Simulation summary

crystal  symmetry  case  method  remark  result  expt.
Fe3Co2Pt  P4/mmm  (110) surface, 5.9 Å film  LDA  -  density of states within about 0.2 eV of the Fermi level 0.939 states/eV per atom; spin polarisation near the Fermi level -65.24 %; largest spin moment on one atom 3.045 μB  -
Al1 B1 P2  R3m, No. 160  (11-20) facet, 3.5 Å thick film  HSE06  -  theoretical smallest direct gap 2.393 eV  -
As1 Ga4 N2 P1  P3m1, No. 156  neutral nitrogen vacancy (site 2 of 2), supercell of 32 atoms  PBE  -  mean outward shift of the defect site's first shell of neighbours -0.092 Å; largest shift of a host atom 0.646 Å  -
HfTiO4  I-4m2  (100) surface, 7.8 Å film  PBE+U  -  theoretical smallest direct gap 3.684 eV  -
SnGeBi4Te8  C2/m  sheet, 1 layer  rev-vdW-DF2  -  electron affinity 4.48 eV  -
SrBr2 (strontium bromide)  Pnma, No. 62  (100) facet, 5.8 Å thick film  PBE  -  electron affinity 2.35 eV  -
CsY  -  (10-10) film, about 8 Å thick, with Rb for the outermost Cs  LDA  -  density of states within about 0.2 eV of the Fermi level 1.676 states/eV per atom  -
Ge2 S1 Se3 Sn2  Pm, No. 6  two-dimensional crystal, 2-layer slab  GLLB-SC  -  hole mass (harmonic mean over directions) 0.403 m_e  -
Br3 Cs1 V1  P63/mmc, No. 194  (11-20) facet, 14.9 Å thick film  PBE  not the ground state  electron affinity 2.86 eV  -
anatase-type zirconia  -  (110) facet, 8.5 Å thick film  PBEsol  -  ionization energy 6.35 eV  -
Al3 N4 Sc1  Pm-3m, No. 221  -  SevenNet-0 (machine-learned potential)  -  volume 9.3 Å³ per atom  -
C15 NbCr2  Fd-3m  Mo substituting for Cr, 1 in 16  LDA  doubtful  density of states within about 0.4 eV of the Fermi level 1.050 states/eV per atom  -
In1 N4 Sc3  Fmmm, No. 69  neutral indium vacancy, supercell of 32 atoms  PBE  -  mean outward shift of the defect site's first shell of neighbours 0.073 Å; largest shift of a host atom 0.095 Å  -
stishovite (SiO2)  P42/mnm  (001) surface, 8.1 Å film  PBE+D3(BJ)  doubtful: it includes the strain energy of another functional's geometry  surface energy 2.89 J/m²  SiO2 (amorphous): mean surface energy 0.259 J/m² (296 K, surface enthalpy, dried precipitated silica gel, heat of solution calorimetry)
α-GeTe  R3m  (11-20) surface, 6.2 Å film  PBEsol  -  ionization energy 4.79 eV  -
Al2 In1 N3  Cmc21, No. 36  cadmium incorporated on the indium sublattice, 1/6 substitution  LDA  -  net spin moment of the cell 1 μB; largest spin moment on one atom 0.274 μB  -